ωB97M-V//ωB97X-D3(BJ) predicts that the gas-phase electron–IrOF collision process yielding the IrO⁺ fragment ion, a neutral F atom and 2 free electrons (remark: not checked against measurements) has a minimum energy thermochemically required for the reaction at 0 K of 14.49 eV.